Relaxed structures from a DFT study of these cases:
- B on Si's site with added H near the interface of pseudomorphic Si0.75Ge0.25 on Si(001)
- B on Si's site near the interface of pseudomorphic Si0.75Ge0.25 on Si(001)

They can include metastable forms and reference structures, such as a clean host or a free molecule. Learned potentials proposed many of the starting structures, and made any amorphous part.

A periodic cell (BGe30HSi209, charge -2), relaxed in r2SCAN:
241
Lattice="12.174 0 0 0 12.174 0 0 0 32.9198" pbc="T T T"
Si 7.912 0.601 0.672
Si 11.562 1.854 0.679
Si 3.036 3.033 0.697
Si 6.676 4.287 0.673
Ge 10.339 5.475 0.699
Si 1.829 6.684 0.696
Si 5.469 7.926 0.692
Ge 9.121 9.133 0.699
Ge 0.629 10.309 0.676
Si 4.271 11.564 0.697
Si 6.105 6.109 2.044
Ge 0.012 0.024 2.076
Si 3.66 1.215 2.067
Ge 7.307 2.444 2.071
Si 10.965 3.633 2.094
Si 2.405 4.85 2.052
Si 9.75 7.309 2.109
Si 1.23 8.48 2.098
Si 4.857 9.739 2.077
Si 8.473 10.979 2.075
Ge 4.248 5.497 3.431
Si 7.91 6.71 3.43
Si 1.863 0.609 3.458
Si 5.468 1.798 3.454
Si 9.161 3.028 3.469
Si 0.601 4.275 3.452
Si 11.58 7.894 3.469
Si 3.04 9.135 3.459
Si 6.671 10.354 3.453
Ge 10.306 11.567 3.489
Si 6.088 0.003 4.836
Ge 8.531 4.877 4.849
Si 3.612 7.319 4.837
Si 7.295 8.517 4.787
Si 10.972 9.709 4.825
Si 2.466 10.974 4.82
Si 9.72 1.242 4.889
Ge 1.21 2.434 4.863
Ge 4.868 3.626 4.872
Si 0.004 6.077 4.853
Si 7.887 0.639 6.223
Si 1.822 6.682 6.224
Ge 5.48 7.883 6.204
Ge 9.134 9.079 6.202
Ge 0.619 10.366 6.222
Si 4.261 11.614 6.201
Si 11.535 1.825 6.269
Si 3.03 3.049 6.282
Si 6.706 4.252 6.262
Si 10.381 5.464 6.251
Si -0.001 0.027 7.645
Si 3.655 1.224 7.622
Si 7.303 2.438 7.623
Si 10.958 3.649 7.641
Si 2.429 4.876 7.626
Si 6.081 6.052 7.627
Si 9.722 7.248 7.622
Si 1.209 8.498 7.586
Ge 4.881 9.784 7.602
Ge 8.537 10.974 7.617
Si 1.833 0.628 8.996
Si 5.476 1.852 8.986
Si 9.126 3.029 9.003
Si 0.614 4.264 9.007
Si 4.262 5.444 8.994
Si 7.904 6.648 8.981
Ge 11.555 7.914 9.008
Ge 3.006 9.142 9.006
Si 6.71 10.353 9.008
Si 10.375 11.574 9.028
Ge 6.116 0.024 10.386
Si 9.732 1.211 10.377
Si 1.252 2.451 10.369
Si 4.867 3.643 10.39
Si 8.487 4.843 10.364
Si 0.025 6.074 10.393
Ge 3.659 7.267 10.416
Ge 7.314 8.502 10.386
Si 10.953 9.761 10.418
Si 2.379 10.985 10.383
Ge 10.321 5.506 11.747
Si 7.95 0.626 11.799
Ge 11.589 1.796 11.758
Si 3.046 3.051 11.77
Si 6.688 4.254 11.765
Si 1.809 6.671 11.803
Si 5.498 7.871 11.806
Si 9.138 9.159 11.79
Si 0.608 10.341 11.78
Ge 4.221 11.576 11.775
Si 7.321 2.451 13.142
Si 1.239 8.522 13.138
Si 3.613 1.238 13.164
Ge 10.954 3.657 13.194
Si 2.447 4.861 13.163
Si 6.094 6.059 13.173
Si 9.7 7.336 13.154
Ge 4.88 9.709 13.198
Si 8.53 10.97 13.169
Si 0.011 12.133 13.177
Si 1.828 0.571 14.537
Ge 5.478 1.827 14.546
Si 0.648 4.253 14.539
Si 4.262 5.473 14.546
Si 7.908 6.701 14.542
Ge 11.556 7.942 14.527
Si 10.355 11.556 14.536
Si 9.089 3.071 14.558
Si 3.019 9.102 14.568
Si 6.732 10.356 14.568
Ge 9.722 1.222 15.933
Ge 1.23 2.415 15.941
Si 4.868 3.675 15.945
Si 8.509 4.889 15.929
Ge 0.021 6.068 15.946
Si 3.656 7.29 15.926
Si 7.316 8.52 15.921
Si 10.949 9.769 15.941
Si 2.432 10.939 15.921
Si 6.088 12.149 15.945
Si 7.887 0.588 17.329
Si 11.56 1.829 17.344
Si 3.073 3.043 17.331
Si 6.69 4.28 17.303
Si 10.327 5.464 17.312
Si 1.861 6.699 17.33
Si 5.484 7.916 17.284
Si 9.133 9.127 17.297
Si 0.609 10.352 17.301
Si 4.253 11.55 17.293
Si 3.652 1.197 18.678
Si 7.299 2.443 18.658
Si 10.957 3.662 18.691
Si 2.442 4.866 18.688
Si 6.07 6.1 18.677
Si 9.749 7.304 18.663
Si 1.22 8.525 18.673
Si 4.869 9.731 18.659
Si 8.533 10.942 18.683
Si -0.001 12.167 18.681
Si 5.482 1.829 20.024
Si 9.125 3.035 20.031
Si 7.915 6.699 20.016
Si 11.564 7.917 20.038
Si 3.048 9.135 20.031
Si 6.695 10.342 20.024
Si 1.824 0.577 20.051
Si 0.614 4.279 20.055
Si 4.242 5.504 20.064
Si 10.368 11.528 20.055
Si 6.085 0.004 21.379
Si 9.747 1.203 21.382
Si 1.22 2.428 21.387
Si 4.863 3.655 21.387
Si 8.521 4.87 21.383
Si 0.036 6.119 21.424
Si 3.595 7.321 21.44
Si 7.309 8.517 21.383
Si 11.036 9.736 21.448
Si 2.412 10.917 21.43
Si 7.918 0.594 22.736
Si 11.577 1.784 22.747
Si 6.694 4.261 22.743
Si 10.356 5.479 22.734
Si 5.482 7.912 22.731
Si 9.15 9.118 22.725
Si 4.259 11.561 22.734
Si 3.032 3.075 22.753
Si 1.744 6.885 22.89
Si 0.733 10.15 22.932
Si 3.635 1.22 24.091
Si 7.305 2.425 24.091
Si 10.973 3.64 24.088
Si 2.423 4.939 24.08
Si 6.088 6.091 24.1
Si 9.798 7.318 24.106
B 1.16 8.463 24.067
Si 4.843 9.721 24.081
Si 8.516 10.935 24.095
Si 0.017 12.105 24.086
H 2.395 10.678 24.176
Si 2.752 9.296 25.111
Si 11.758 7.966 25.288
Si 5.467 1.827 25.444
Si 9.136 3.042 25.444
Si 7.94 6.706 25.436
Si 6.674 10.322 25.438
Si 10.348 11.561 25.447
Si 1.81 0.606 25.456
Si 0.618 4.284 25.451
Si 4.244 5.52 25.464
Si 3.579 7.44 26.672
Si 10.998 9.702 26.746
Si 9.738 1.214 26.805
Si 1.215 2.45 26.795
Si 4.861 3.667 26.787
Si 8.523 4.873 26.799
Si 0.012 6.147 26.758
Si 7.299 8.513 26.807
Si 2.41 10.937 26.786
Si 6.074 12.161 26.794
Si 10.366 5.498 28.13
Si 1.857 6.712 28.116
Si 5.42 7.906 28.097
Si 9.157 9.122 28.124
Si 4.239 11.542 28.146
Si 7.901 0.605 28.153
Si 11.567 1.837 28.161
Si 3.042 3.052 28.157
Si 6.687 4.264 28.153
Si 0.602 10.351 28.159
Si 12.172 0.002 29.515
Si 3.648 1.213 29.504
Si 7.294 2.434 29.515
Si 10.958 3.67 29.511
Si 2.432 4.891 29.5
Si 6.06 6.105 29.489
Si 9.734 7.302 29.506
Si 1.222 8.515 29.501
Si 4.875 9.722 29.496
Si 8.533 10.948 29.498
Si 1.826 0.61 30.875
Si 5.467 1.824 30.88
Si 9.124 3.049 30.869
Si 0.619 4.268 30.871
Si 4.253 5.483 30.875
Si 7.892 6.7 30.853
Si 11.567 7.906 30.858
Si 3.051 9.123 30.865
Si 6.697 10.341 30.857
Si 10.347 11.576 30.871
Si 9.738 1.224 32.242
Si 1.218 2.439 32.238
Si 4.853 3.655 32.243
Si 8.488 4.873 32.217
Si 0.017 6.097 32.231
Si 3.648 7.305 32.25
Si 7.276 8.514 32.224
Si 10.953 9.734 32.203
Si 2.474 10.958 32.221
Si 6.09 12.166 32.234

A periodic cell (BGe30HSi209, charge -1, net moment 1 μB), relaxed in r2SCAN:
241
Lattice="12.174 0 0 0 12.174 0 0 0 32.9198" pbc="T T T"
Si 7.924 0.607 0.681
Si 11.568 1.858 0.689
Si 3.042 3.035 0.705
Si 6.687 4.293 0.688
Ge 10.353 5.479 0.715
Si 1.835 6.687 0.707
Si 5.477 7.929 0.702
Ge 9.129 9.139 0.712
Ge 0.634 10.312 0.689
Si 4.279 11.567 0.708
Ge 0.016 0.029 2.085
Si 3.664 1.217 2.076
Ge 7.314 2.447 2.08
Si 10.973 3.635 2.106
Si 2.41 4.852 2.06
Si 6.11 6.113 2.056
Si 9.755 7.313 2.119
Si 1.234 8.482 2.107
Si 4.861 9.741 2.085
Si 8.479 10.985 2.085
Ge 4.252 5.5 3.438
Si 7.914 6.715 3.439
Si 1.868 0.612 3.465
Si 5.472 1.801 3.46
Si 9.165 3.033 3.477
Si 0.607 4.277 3.46
Si 11.584 7.898 3.477
Si 3.043 9.139 3.465
Si 6.675 10.358 3.459
Ge 10.31 11.572 3.497
Si 6.089 0.006 4.839
Si 3.613 7.32 4.841
Si 7.297 8.521 4.791
Si 10.974 9.712 4.831
Si 2.467 10.975 4.824
Si 9.721 1.246 4.894
Ge 1.212 2.435 4.869
Ge 4.87 3.628 4.876
Ge 8.533 4.881 4.854
Si 0.005 6.079 4.857
Si 7.888 0.642 6.224
Si 1.823 6.685 6.226
Ge 5.481 7.887 6.206
Ge 9.136 9.083 6.206
Ge 0.621 10.369 6.225
Si 4.261 11.617 6.202
Si 11.535 1.828 6.272
Si 3.031 3.051 6.284
Si 6.707 4.255 6.264
Si 10.382 5.467 6.254
Si 12.171 0.029 7.645
Si 3.654 1.226 7.622
Si 7.301 2.44 7.622
Si 10.956 3.652 7.641
Si 2.427 4.878 7.625
Si 6.078 6.054 7.627
Si 9.72 7.25 7.622
Si 1.207 8.499 7.586
Ge 4.879 9.786 7.602
Ge 8.535 10.977 7.618
Si 1.83 0.631 8.993
Si 5.474 1.855 8.983
Si 9.123 3.032 8.999
Si 0.611 4.267 9.004
Si 4.259 5.446 8.991
Si 7.901 6.65 8.979
Ge 11.553 7.916 9.005
Ge 3.003 9.145 9.003
Si 6.707 10.355 9.005
Si 10.372 11.576 9.026
Ge 6.111 0.027 10.38
Si 9.726 1.213 10.372
Si 1.246 2.454 10.364
Si 4.861 3.645 10.385
Si 8.481 4.844 10.359
Si 0.02 6.076 10.389
Ge 3.653 7.268 10.411
Ge 7.308 8.503 10.382
Si 10.947 9.762 10.414
Si 2.373 10.987 10.377
Ge 10.314 5.508 11.741
Si 7.944 0.628 11.791
Ge 11.583 1.799 11.751
Si 3.039 3.055 11.763
Si 6.682 4.256 11.757
Si 1.803 6.673 11.797
Si 5.491 7.872 11.799
Si 9.131 9.16 11.783
Si 0.601 10.343 11.773
Ge 4.215 11.579 11.767
Si 7.313 2.452 13.132
Si 9.689 7.335 13.145
Si 1.23 8.524 13.128
Si 3.604 1.241 13.153
Ge 10.945 3.659 13.184
Si 2.438 4.863 13.154
Si 6.085 6.059 13.164
Ge 4.87 9.711 13.185
Si 8.52 10.97 13.158
Si 0.002 12.135 13.166
Si 1.819 0.574 14.523
Ge 5.468 1.829 14.532
Si 9.08 3.072 14.546
Si 0.638 4.256 14.528
Si 4.253 5.473 14.535
Si 7.896 6.7 14.531
Ge 11.545 7.945 14.514
Si 10.345 11.556 14.522
Si 3.01 9.104 14.555
Si 6.72 10.357 14.553
Ge 9.71 1.22 15.918
Ge 1.219 2.416 15.926
Si 4.856 3.674 15.934
Si 8.494 4.887 15.916
Ge 0.007 6.071 15.933
Si 3.644 7.292 15.911
Si 7.299 8.521 15.906
Si 10.935 9.771 15.928
Si 2.42 10.94 15.906
Si 6.073 12.15 15.927
Si 7.869 0.592 17.308
Si 11.548 1.827 17.324
Si 3.061 3.043 17.318
Si 6.676 4.278 17.293
Si 10.311 5.463 17.295
Si 1.85 6.7 17.312
Si 5.469 7.917 17.269
Si 9.115 9.13 17.277
Si 0.596 10.355 17.282
Si 4.239 11.554 17.276
Si 7.284 2.438 18.647
Si 9.722 7.303 18.638
Si 1.208 8.528 18.65
Si 4.851 9.734 18.64
Si 3.639 1.195 18.664
Si 10.938 3.656 18.666
Si 2.43 4.867 18.669
Si 6.056 6.101 18.66
Si 8.506 10.945 18.657
Si 12.164 12.169 18.663
Si 1.811 0.584 20.041
Si 5.464 1.828 20.015
Si 9.112 3.033 20.014
Si 0.597 4.267 20.02
Si 4.231 5.502 20.046
Si 7.896 6.699 20.005
Si 11.546 7.905 19.997
Si 3.033 9.136 20.015
Si 6.674 10.343 20.007
Si 10.339 11.549 20.016
Si 9.731 1.206 21.37
Si 1.207 2.433 21.372
Si 4.852 3.659 21.373
Si 8.504 4.865 21.363
Si 12.165 6.097 21.378
Si 3.577 7.323 21.416
Si 7.279 8.52 21.368
Si 10.952 9.722 21.375
Si 2.386 10.914 21.416
Si 6.074 12.172 21.369
Si 7.905 0.6 22.729
Si 11.57 1.785 22.731
Si 3.018 3.088 22.733
Si 6.683 4.262 22.727
Si 10.335 5.462 22.715
Si 5.451 7.909 22.722
Si 9.117 9.115 22.718
Si 4.234 11.585 22.722
Si 1.707 6.852 22.813
Si 0.603 10.161 22.81
B 0.954 8.441 23.891
Si 3.642 1.247 24.084
Si 7.304 2.434 24.085
Si 10.963 3.633 24.078
Si 2.396 4.945 24.069
Si 6.087 6.095 24.087
Si 9.754 7.297 24.077
Si 4.915 9.769 24.067
Si 8.541 10.952 24.083
Si 0.014 12.1 24.067
H 1.989 8.787 24.662
Si 11.68 7.953 25.276
Si 1.816 0.615 25.43
Si 5.477 1.833 25.444
Si 9.134 3.042 25.442
Si 0.609 4.268 25.442
Si 4.253 5.479 25.429
Si 7.926 6.698 25.44
Si 10.363 11.566 25.448
Si 6.721 10.358 25.456
Si 3.259 9.206 25.609
Si 0.008 6.139 26.74
Si 10.998 9.706 26.742
Si 6.093 0.009 26.806
Si 9.746 1.219 26.805
Si 1.218 2.441 26.799
Si 4.87 3.659 26.8
Si 8.528 4.871 26.801
Si 3.684 7.273 26.842
Si 7.323 8.52 26.803
Si 2.438 11.009 26.841
Si 10.37 5.503 28.131
Si 9.171 9.127 28.136
Si 7.92 0.614 28.165
Si 11.571 1.835 28.165
Si 3.047 3.048 28.16
Si 6.7 4.263 28.162
Si 1.815 6.701 28.155
Si 5.511 7.914 28.179
Si 0.602 10.344 28.156
Si 4.281 11.583 28.186
Si 0.009 0.004 29.518
Si 3.661 1.237 29.543
Si 7.306 2.438 29.528
Si 10.968 3.675 29.513
Si 2.439 4.878 29.517
Si 6.097 6.081 29.537
Si 9.746 7.304 29.512
Si 1.229 8.529 29.523
Si 4.883 9.74 29.527
Si 8.543 10.953 29.508
Si 1.832 0.612 30.889
Si 5.487 1.837 30.905
Si 9.138 3.055 30.878
Si 0.621 4.27 30.884
Si 4.261 5.484 30.893
Si 7.922 6.7 30.884
Si 11.571 7.912 30.872
Si 3.06 9.129 30.887
Si 6.712 10.351 30.879
Si 10.359 11.577 30.879
Si 9.75 1.228 32.247
Si 1.223 2.441 32.248
Si 8.507 4.87 32.238
Si 0.025 6.101 32.242
Si 7.286 8.518 32.239
Si 10.96 9.739 32.216
Si 2.479 10.964 32.237
Si 4.864 3.661 32.262
Si 3.656 7.306 32.263
Si 6.099 12.172 32.251

A periodic cell (BGe30HSi209, charge -2), relaxed in r2SCAN:
241
Lattice="12.174 0 0 0 12.174 0 0 0 32.9198" pbc="T T T"
Si 7.928 0.604 0.681
Si 11.571 1.857 0.69
Si 3.046 3.033 0.705
Si 6.691 4.291 0.688
Ge 10.356 5.476 0.717
Si 1.838 6.685 0.708
Si 5.48 7.927 0.703
Ge 9.132 9.137 0.713
Ge 0.637 10.31 0.69
Si 4.282 11.565 0.709
Ge 0.019 0.027 2.086
Si 3.667 1.215 2.077
Ge 7.316 2.445 2.081
Si 10.976 3.633 2.107
Si 2.413 4.849 2.061
Si 6.113 6.111 2.056
Si 9.757 7.311 2.121
Si 1.236 8.479 2.109
Si 4.864 9.739 2.087
Si 8.481 10.982 2.086
Ge 4.255 5.498 3.438
Si 7.917 6.713 3.439
Si 1.871 0.611 3.465
Si 5.475 1.799 3.46
Si 9.168 3.031 3.477
Si 0.61 4.276 3.461
Si 11.586 7.896 3.479
Si 3.046 9.137 3.467
Si 6.678 10.356 3.46
Ge 10.313 11.57 3.498
Si 6.091 0.003 4.839
Si 3.614 7.318 4.841
Si 7.3 8.518 4.792
Si 10.976 9.71 4.832
Si 2.469 10.973 4.824
Si 9.724 1.244 4.894
Ge 1.214 2.433 4.869
Ge 4.872 3.626 4.876
Ge 8.534 4.878 4.855
Si 0.006 6.076 4.858
Si 7.891 0.64 6.224
Si 1.824 6.683 6.227
Ge 5.483 7.884 6.206
Ge 9.138 9.081 6.207
Ge 0.623 10.368 6.226
Si 4.264 11.616 6.202
Si 11.537 1.827 6.273
Si 3.033 3.049 6.285
Si 6.708 4.253 6.266
Si 10.383 5.466 6.256
Si 12.172 0.027 7.646
Si 3.655 1.224 7.623
Si 7.303 2.438 7.623
Si 10.957 3.649 7.642
Si 2.428 4.876 7.626
Si 6.079 6.052 7.629
Si 9.72 7.248 7.624
Si 1.208 8.497 7.586
Ge 4.881 9.784 7.603
Ge 8.537 10.976 7.619
Si 1.832 0.63 8.993
Si 5.476 1.854 8.983
Si 9.124 3.03 9
Si 0.612 4.266 9.004
Si 4.259 5.444 8.991
Si 7.902 6.648 8.98
Ge 11.554 7.914 9.006
Ge 3.004 9.143 9.004
Si 6.708 10.354 9.006
Si 10.374 11.575 9.027
Ge 6.112 0.025 10.38
Si 9.726 1.211 10.373
Si 1.247 2.452 10.364
Si 4.862 3.643 10.385
Si 8.481 4.841 10.36
Si 0.02 6.073 10.389
Ge 3.653 7.265 10.412
Ge 7.307 8.5 10.383
Si 10.946 9.76 10.415
Si 2.373 10.985 10.378
Ge 10.314 5.507 11.742
Si 7.945 0.627 11.793
Ge 11.584 1.798 11.752
Si 3.04 3.053 11.765
Si 6.682 4.254 11.759
Si 1.803 6.671 11.798
Si 5.491 7.87 11.801
Si 9.131 9.158 11.785
Si 0.602 10.341 11.773
Ge 4.215 11.578 11.768
Si 7.313 2.45 13.133
Si 9.688 7.333 13.146
Si 1.23 8.521 13.128
Si 3.603 1.239 13.154
Ge 10.945 3.656 13.185
Si 2.438 4.861 13.155
Si 6.084 6.056 13.165
Ge 4.869 9.709 13.187
Si 8.52 10.968 13.159
Si 0.003 12.133 13.167
Si 1.819 0.572 14.523
Ge 5.467 1.828 14.533
Si 9.08 3.07 14.546
Si 0.638 4.255 14.529
Si 4.252 5.471 14.536
Si 7.895 6.699 14.532
Ge 11.545 7.944 14.515
Si 10.345 11.554 14.522
Si 3.009 9.103 14.556
Si 6.72 10.355 14.554
Ge 9.709 1.219 15.918
Ge 1.218 2.414 15.928
Si 4.855 3.672 15.934
Si 8.493 4.885 15.917
Ge 0.007 6.069 15.934
Si 3.644 7.29 15.912
Si 7.298 8.519 15.907
Si 10.934 9.769 15.929
Si 2.419 10.938 15.907
Si 6.073 12.148 15.928
Si 7.868 0.591 17.309
Si 11.547 1.826 17.326
Si 3.06 3.042 17.319
Si 6.675 4.276 17.294
Si 10.311 5.462 17.296
Si 1.85 6.699 17.314
Si 5.468 7.915 17.271
Si 9.115 9.128 17.279
Si 0.595 10.354 17.284
Si 4.239 11.552 17.277
Si 7.283 2.436 18.648
Si 9.722 7.301 18.639
Si 4.85 9.732 18.642
Si 3.638 1.193 18.665
Si 10.937 3.654 18.666
Si 2.43 4.865 18.669
Si 6.056 6.099 18.66
Si 1.207 8.526 18.651
Si 8.505 10.943 18.657
Si 12.163 12.166 18.663
Si 1.811 0.582 20.041
Si 5.463 1.826 20.016
Si 9.112 3.031 20.015
Si 0.598 4.266 20.021
Si 4.231 5.501 20.047
Si 7.896 6.697 20.006
Si 11.546 7.902 19.998
Si 3.033 9.134 20.016
Si 6.674 10.341 20.008
Si 10.338 11.547 20.016
Si 9.731 1.204 21.371
Si 1.207 2.431 21.373
Si 4.852 3.657 21.374
Si 8.504 4.863 21.364
Si 12.166 6.095 21.38
Si 3.577 7.321 21.418
Si 7.28 8.518 21.369
Si 10.952 9.72 21.375
Si 2.386 10.912 21.417
Si 6.074 12.17 21.37
Si 7.905 0.597 22.73
Si 11.571 1.783 22.732
Si 3.018 3.086 22.735
Si 6.683 4.26 22.728
Si 10.336 5.46 22.717
Si 5.452 7.908 22.722
Si 9.118 9.112 22.719
Si 4.235 11.582 22.724
Si 1.707 6.851 22.815
Si 0.602 10.16 22.81
B 0.954 8.441 23.889
Si 3.644 1.245 24.086
Si 7.305 2.432 24.085
Si 10.964 3.631 24.078
Si 2.397 4.944 24.07
Si 6.088 6.093 24.088
Si 9.756 7.295 24.078
Si 4.917 9.767 24.069
Si 8.543 10.949 24.083
Si 0.015 12.098 24.067
H 1.992 8.801 24.652
Si 11.682 7.951 25.276
Si 1.818 0.612 25.431
Si 5.479 1.83 25.446
Si 9.136 3.04 25.443
Si 0.611 4.266 25.443
Si 4.255 5.476 25.43
Si 7.927 6.696 25.442
Si 10.366 11.564 25.449
Si 6.723 10.356 25.456
Si 3.263 9.203 25.613
Si 0.01 6.137 26.741
Si 11 9.703 26.743
Si 6.095 0.007 26.807
Si 9.749 1.216 26.805
Si 1.22 2.438 26.799
Si 4.873 3.657 26.802
Si 8.53 4.869 26.802
Si 3.687 7.27 26.843
Si 7.324 8.518 26.804
Si 2.441 11.006 26.843
Si 10.373 5.5 28.131
Si 9.174 9.125 28.137
Si 7.923 0.612 28.165
Si 11.574 1.833 28.166
Si 3.049 3.045 28.161
Si 6.703 4.261 28.162
Si 1.818 6.699 28.156
Si 5.513 7.912 28.18
Si 0.605 10.343 28.156
Si 4.283 11.581 28.186
Si 0.011 0.002 29.519
Si 3.664 1.234 29.545
Si 7.309 2.436 29.528
Si 10.971 3.673 29.513
Si 2.443 4.876 29.519
Si 6.1 6.079 29.539
Si 9.749 7.301 29.512
Si 1.232 8.527 29.523
Si 4.885 9.738 29.528
Si 8.545 10.95 29.509
Si 1.835 0.61 30.891
Si 5.491 1.835 30.907
Si 9.141 3.053 30.878
Si 0.624 4.268 30.885
Si 4.265 5.482 30.894
Si 7.925 6.697 30.885
Si 11.574 7.91 30.872
Si 3.063 9.127 30.889
Si 6.715 10.349 30.88
Si 10.362 11.575 30.88
Si 9.753 1.225 32.248
Si 1.225 2.439 32.248
Si 8.51 4.867 32.238
Si 0.028 6.098 32.242
Si 7.288 8.515 32.239
Si 10.963 9.736 32.216
Si 2.482 10.961 32.239
Si 4.868 3.658 32.262
Si 3.659 7.304 32.264
Si 6.102 12.169 32.251
